Crystal; System; Theory; Remark; Quadrupole coupling C_Q of ¹⁷O [MHz]; Field-gradient asymmetry η
amorphous InGaZnO4; "O atom (bonded to 1 In and 2 Ga; 4.00 Å from the defect) at interstitial H (charge +1; as a hydroxyl; nearest metals Zn at 2.5 Å, Zn at 2.5 Å, In at 2.6 Å, Zn at 2.7 Å and Ga at 3.1 Å)"; r²SCAN; "such values missed their lab check; a learned potential made the glass; includes a lasting rearrangement of the glass"; 5.01; 0.59